Task: estimate the HSE12s result for Au3Cu (space group P21/m).
Answer: computed energy gap 0.00 eV
Measurements on Au3Cu (ordered L1_2, Pm-3m) find a band gap of 0 eV (metallic, no gap).